At the DFT-r2SCAN level, LaPd6Cu6 (Immm) shows a V$_{zz}$(La) of 0.73 ×10²¹ V/m², a η$_Q$(La) of 0.50, a La quadrupolar coupling constant C$_Q$ (absolute value) of 3.62 MHz and a frequency of the uppermost La NQR line of 0.756 MHz. According to r2SCAN+rVV10, Cl6 K1 Rb2 Sb1 (No. 14) has a Sb 5p electron count per atom (filled states) of 1.9, a Cl 3p electron count per atom (filled states) of 5.6 and a centroid of the occupied Cl 3p PDOS (E$_{VBM}$ = 0) of -2.07 eV. According to r2SCAN+rVV10, RbNa(NH2)2 (Pnma) has a m$_e$* (DOS) of 0.45 m₀, an effective conduction band density of states (300 K) of 7.5e+18 per cm³, a gap to the next-higher conduction band of 0.89 eV, a m$_h$* of 2.3 m₀, a density of states effective mass of holes of 3.9 m₀ and an effective density of states at the valence band edge at 300 K of 1.9e+20 per cm³. According to r2SCAN shifted to the HSE06 gap, the potassium sodium protactinium oxide K$_2$NaPaO$_4$ (P2/m) has a long-wavelength refractive index of 1.75, an ε$_∞$ of 3.05, a refractive index at 589 nm of 1.77, a Δn (long-wavelength limit) of 0.122, an optical anisotropy Δn (589 nm) of 0.129 and an Abbe's number of 45. According to DFT-r2SCAN, the lithium cerium germanide LiCeGe$_2$ (Pnma) has an average imaginary part of the interband relative permittivity (800–2500 nm) of 19. According to r2SCAN+rVV10, the francium rubidium gold phosphide FrRbAu$_4$P$_2$ (I$\bar{4}$m2) has an electron effective mass in the ab plane of 0.16 m₀ and an electron effective mass along the c axis of 7.6 m₀. At the DFT-r2SCAN level, KPuO$_5$P (C2/c) shows an electron effective mass along the c axis of 1.4 m₀. According to r2SCAN+U, the cobalt scandium oxide CoSc$_2$O$_4$ (Fd$\bar{3}$m) has a Sc quadrupolar coupling constant C$_Q$ (absolute value) of 5.10 MHz, a frequency of the uppermost Sc NQR line of 1.09 MHz, a V$_{zz}$(O) of 3.61 ×10²¹ V/m², a η$_Q$(O) of 0.00, an O quadrupolar coupling constant C$_Q$ (absolute value) of 2.23 MHz and a frequency of the uppermost O NQR line of 0.670 MHz. At the r2SCAN+U level, Tl2MnVF6 (Fm-3m) shows a spontaneous magnetization of 0.16 T. According to DFT-r2SCAN, intermetallic Pd$_3$Au$_8$ (C2/m) has a smallest gold–gold separation d$_{min}$ of 2.82 angstrom and a NN Pd–Au separation of 2.86 angstrom. At the DFT-r2SCAN level, intermetallic La$_4$Ag$_3$Au (Pm) shows a 46 component of the elastic stiffness tensor in Voigt notation of 0.9 GPa. At the r2SCAN+U level, Li2Mn(AsO4)(CO3) (P21/m) shows an As quadrupolar coupling constant C$_Q$ (absolute value) of 18.5 MHz and a frequency of the uppermost As NQR line of 10.2 MHz.